Calculated properties

Compound  Space group  Case  Method  Calculated band gap [eV]  expt.
tetragonal Cs₂CaCdBi₂  #115  -  HSE06  0.7  -
trigonal S  #154  [11̄00]–[112̄0] shear strain: +1.2%  mTASK  3.4  unstrained S (Fddd): band gap = 2.6 eV (300 K)